First-principles data

According to PBE, the (100) CaO$_{6}$SrTi$_{2}$ surface (I$\bar{4}$2m, No. 121) (10.9 Å thick film) has a CBM depth below vacuum of 3.57 eV.
According to LDA, the (010) surface of TlBiCl4 (Cmmm) (5.1 Å film) has a CBM depth below vacuum of 4.41 eV.